Calculated properties

bare (100) surface of ZrN, ordered monolayer of the carboxylic acid C7H6O2 (R-COOH → RCOO* + ½ H2, R = phenyl), surface density 3.82 molecules per nm², 2 in each cell by rev-vdW-DF2 (remark: not checked against measurements) → grafting energy per molecule from the vapour onto the ungrafted surface (favourable when negative) -3.26 eV, reaction energy per unit area relative to the uncoated surface and gas-phase molecules (negative = favorable) -12.4 eV/nm², work function Φ of the uncoated substrate 2.73 eV
bare SnO₂(110) in the rutile structure, ordered monolayer of the phosphonic acid C12H11O3P (R-PO(OH)2 → RPO3H* + H*, R = biphenyl-4-yl, H* on a surface anion), surface density 3.11 molecules per nm², 2 in each cell by rev-vdW-DF2 (remark: not checked against measurements; sensitive to the slab's thickness; a proton has passed between the heads, so the equation gives their average form) → grafting energy per molecule from the vapour onto the ungrafted surface (favourable when negative) -3.81 eV, reaction energy per unit area relative to the uncoated surface and gas-phase molecules (negative = favorable) -11.9 eV/nm²
adsorbate-free Co(0001) surface, ordered monolayer of the thiol C12H26S (R-SH → RS* + ½ H2, R = dodecyl), surface density 5.44 molecules per nm², 2 in each cell by optB88-vdW on rev-vdW-DF2 geometries (remark: not checked against measurements) → grafting energy per molecule from the vapour onto the ungrafted surface (favourable when negative) -3.03 eV
adsorbate-free Cu(100) surface, ordered monolayer of the sulfonic acid C10H5F17O3S (R-SO3H → RSO3* + ½ H2, R = 1H,1H,2H,2H-perfluorodecyl), surface density 2.63 molecules per nm², 1 in each cell by rev-vdW-DF2 (remark: not checked against measurements) → grafting energy per molecule from the vapour onto the ungrafted surface (favourable when negative) -2.02 eV, reaction energy per unit area relative to the uncoated surface and gas-phase molecules (negative = favorable) -5.3 eV/nm², work function Φ of the uncoated substrate 4.81 eV
bare β-Ga2O3(010), ordered monolayer of the carboxylic acid C5H10O2 (R-COOH → RCOO* + H*, R = butyl, H* on a surface anion), 4.37 molecules per nm², 3 per cell by BEEF-vdW on rev-vdW-DF2 geometries (remark: not checked against measurements; the uncoated surface has a lower, rebuilt form) → grafting energy per molecule from the vapour onto the ungrafted surface (favourable when negative) -2.24 eV
uncovered (0001) surface of the hexagonal phase of La₂O₃, ordered monolayer of the sulfonic acid C6H6O3S (R-SO3H → RSO3* + H*, R = phenyl, H* on a surface anion), surface density 4.99 molecules per nm², 2 in each cell by r2SCAN+rVV10 on rev-vdW-DF2 geometries (remark: not checked against measurements; includes a rearrangement of the surface) → grafting energy per molecule from the vapour onto the ungrafted surface (favourable when negative) -2.73 eV
bare w-ZnO(10-10), ordered monolayer of the carboxylic acid C7HF5O2 (R-COOH → RCOO* + H*, R = pentafluorophenyl, H* on a surface anion), surface density 2.98 molecules per nm², 1 in each cell by BEEF-vdW on rev-vdW-DF2 geometries (remark: not checked against measurements) → grafting energy per molecule from the vapour onto the ungrafted surface (favourable when negative) -2.60 eV
bare Rh(111), ordered monolayer of the phosphonic acid C6H6F9O3P (R-PO(OH)2 → RPO3H* + ½ H2, R = 1H,1H,2H,2H-perfluorohexyl), 2.3 molecules per nm², 1 per cell by rev-vdW-DF2 (remark: not checked against measurements) → grafting energy per molecule from the vapour onto the ungrafted surface (favourable when negative) -1.50 eV, reaction energy per unit area relative to the uncoated surface and gas-phase molecules (negative = favorable) -3.4 eV/nm², work function Φ of the uncoated substrate 5.46 eV
clean (-111) surface of monoclinic ZrO₂, ordered monolayer of the phosphonic acid C7H9O3P (R-PO(OH)2 → RPO3H* + H*, R = benzyl, H* on a surface anion), surface density 4.51 molecules per nm², 2 in each cell by BEEF-vdW on rev-vdW-DF2 geometries (remark: not checked against measurements; a proton has passed between the heads, so the equation gives their average form) → grafting energy per molecule from the vapour onto the ungrafted surface (favourable when negative) -2.08 eV
bare WC(0001), ending in W, ordered monolayer of the carboxylic acid C11H5F17O2 (R-COOH → RCOO* + ½ H2, R = 1H,1H,2H,2H-perfluorodecyl), surface density 2.28 molecules per nm², 1 in each cell by rev-vdW-DF2 (remark: not checked against measurements; a carboxylate has bent over, and binds through its carbon too) → grafting energy per molecule from the vapour onto the ungrafted surface (favourable when negative) -2.36 eV, reaction energy per unit area relative to the uncoated surface and gas-phase molecules (negative = favorable) -5.4 eV/nm²
Al₂O₃(0001) (α phase, clean surface), ordered monolayer of the thiol C7H8S (R-SH → RS* + H*, R = benzyl, H* on a surface anion), surface density 3.41 molecules per nm², 2 in each cell by optB88-vdW on rev-vdW-DF2 geometries (remark: not checked against measurements) → grafting energy per molecule from the vapour onto the ungrafted surface (favourable when negative) -2.22 eV
bare (100) surface of TiC, ordered monolayer of the amine C8H19N (R-NH2 → RNH2*, R = octyl), surface density 4.29 molecules per nm², 2 in each cell by BEEF-vdW on rev-vdW-DF2 geometries (remark: not checked against measurements) → grafting energy per molecule from the vapour onto the ungrafted surface (favourable when negative) -0.98 eV, work function Φ of the uncoated substrate 4.65 eV
adsorbate-free Ta(110) surface, ordered monolayer of the carboxylic acid C7H6O2 (R-COOH → RCOO* + ½ H2, R = phenyl), surface density 5.21 molecules per nm², 2 in each cell by r2SCAN+rVV10 on rev-vdW-DF2 geometries (remark: not checked against measurements; a carboxylate has bent over, and binds through its carbon too) → grafting energy per molecule from the vapour onto the ungrafted surface (favourable when negative) -3.55 eV
bare (110) surface of RuAl, ordered monolayer of the thiol C6H6S (R-SH → RS* + ½ H2, R = phenyl), surface density 3.99 molecules per nm², 2 in each cell by rev-vdW-DF2 (remark: not checked against measurements; r2SCAN+rVV10's magnetism here may be an artefact; a ring has leant over, and binds through its carbons) → grafting energy per molecule from the vapour onto the ungrafted surface (favourable when negative) -2.50 eV, reaction energy per unit area relative to the uncoated surface and gas-phase molecules (negative = favorable) -10.0 eV/nm²
bare Ru(0001), ordered monolayer of C6H6O (R-OH → RO* + ½ H2, R = phenyl), 3.97 molecules per nm², 2 per cell by BEEF-vdW on rev-vdW-DF2 geometries (remark: not checked against measurements; a ring has leant over, and binds through its carbons) → grafting energy per molecule from the vapour onto the ungrafted surface (favourable when negative) -0.83 eV
bare (10-10) surface of GaN, ordered monolayer of the phosphonic acid C7H9O3P (R-PO(OH)2 → RPO3H* + H*, R = benzyl, H* on a surface anion), surface density 4.06 molecules per nm², 2 in each cell by optB88-vdW on rev-vdW-DF2 geometries (remark: not checked against measurements; protons moved, so the layer isn't quite the equation's product) → grafting energy per molecule from the vapour onto the ungrafted surface (favourable when negative) -4.91 eV
bare (100) surface of MgO, ordered monolayer of the amine C6H7N (R-NH2 → RNH2*, R = phenyl), surface density 3.79 molecules per nm², 2 in each cell by BEEF-vdW on rev-vdW-DF2 geometries (remark: not checked against measurements) → grafting energy per molecule from the vapour onto the ungrafted surface (favourable when negative) -0.68 eV
bare NiAl(110), ordered monolayer of the phosphonic acid C2H7O3P (R-PO(OH)2 → RPO3H* + ½ H2, R = ethyl), 3.46 molecules per nm², 2 per cell by rev-vdW-DF2 (remark: not checked against measurements) → grafting energy per molecule from the vapour onto the ungrafted surface (favourable when negative) -2.40 eV, reaction energy per unit area relative to the uncoated surface and gas-phase molecules (negative = favorable) -8.3 eV/nm², work function Φ of the uncoated substrate 4.91 eV
clean Ta-terminated θ-TaN(0001), ordered monolayer of the amine C8H19N (R-NH2 → RNH2*, R = octyl), surface density 3.84 molecules per nm², 2 in each cell by r2SCAN+rVV10 on rev-vdW-DF2 geometries (remark: not checked against measurements; the uncoated surface has a lower, rebuilt form) → grafting energy per molecule from the vapour onto the ungrafted surface (favourable when negative) -1.84 eV
adsorbate-free Ag(111) surface, ordered monolayer of the phosphonic acid C2H7O3P (R-PO(OH)2 → RPO3H* + ½ H2, R = ethyl), surface density 3.97 molecules per nm², 2 in each cell by optB88-vdW on rev-vdW-DF2 geometries (remark: not checked against measurements) → grafting energy per molecule from the vapour onto the ungrafted surface (favourable when negative) -1.44 eV
bare rutile TiO2(110), ordered monolayer of the carboxylic acid C12H22O2 (R-COOH → RCOO* + H*, R = undec-10-enyl, H* on a surface anion), 2.61 molecules per nm², 1 per cell by BEEF-vdW on rev-vdW-DF2 geometries (remark: not checked against measurements; sensitive to the slab's thickness) → grafting energy per molecule from the vapour onto the ungrafted surface (favourable when negative) -1.90 eV
bare tetragonal SrTiO3(001), SrO-ended, ordered monolayer of the phosphonic acid C4H11O3P (R-PO(OH)2 → RPO3H* + H*, R = butyl, H* on a surface anion), surface density 2.2 molecules per nm², 2 in each cell by BEEF-vdW on rev-vdW-DF2 geometries (remark: not checked against measurements; protons moved, so the layer isn't quite the equation's product; includes a rearrangement of the surface) → grafting energy per molecule from the vapour onto the ungrafted surface (favourable when negative) -3.42 eV
adsorbate-free W(110) surface, ordered monolayer of the carboxylic acid C7H5F9O2 (R-COOH → RCOO* + ½ H2, R = 1H,1H,2H,2H-perfluorohexyl), surface density 3.54 molecules per nm², 1 in each cell by rev-vdW-DF2 (remark: not checked against measurements; a carboxylate has bent over, and binds through its carbon too) → grafting energy per molecule from the vapour onto the ungrafted surface (favourable when negative) -2.62 eV, reaction energy per unit area relative to the uncoated surface and gas-phase molecules (negative = favorable) -9.3 eV/nm²
adsorbate-free Au(111) surface, ordered monolayer of the thiol C6H5F9S (R-SH → RS* + ½ H2, R = 1H,1H,2H,2H-perfluorohexyl), surface density 2.29 molecules per nm², 1 in each cell by r2SCAN+rVV10 on rev-vdW-DF2 geometries (remark: not checked against measurements; without the metal adatoms that real thiolates bind; without the herringbone reconstruction) → grafting energy per molecule from the vapour onto the ungrafted surface (favourable when negative) -1.29 eV
adsorbate-free Ni(111) surface, ordered monolayer of the thiol C6H6S (R-SH → RS* + ½ H2, R = phenyl), surface density 4.81 molecules per nm², 2 in each cell by rev-vdW-DF2 (remark: not checked against measurements) → grafting energy per molecule from the vapour onto the ungrafted surface (favourable when negative) -1.90 eV, reaction energy per unit area relative to the uncoated surface and gas-phase molecules (negative = favorable) -9.1 eV/nm², work function Φ of the uncoated substrate 5.36 eV
α-quartz SiO₂(0001) slab with a geminal hydroxyl coverage of 9.7 OH/nm², ordered monolayer of the aminosilane C10H12F5NSi (O-H* + R-SiMe2(NMe2) → O-SiMe2R* + HNMe2, R = pentafluorophenyl), surface density 3.25 molecules per nm², 2 in each cell by rev-vdW-DF2 (remark: not checked against measurements; includes a rearrangement of the surface) → grafting energy per molecule from the vapour onto the ungrafted surface (favourable when negative) -0.15 eV, reaction energy per unit area relative to the uncoated surface and gas-phase molecules (negative = favorable) -0.5 eV/nm²